Task: estimate the r2SCAN+U result for Li3FePdO5 in P21/m, No. 11.
Answer: largest atomic moment 3.86 μB, magnetisation 0.00 T and lead of parallel spins over the best other order -41 meV per magnetic atom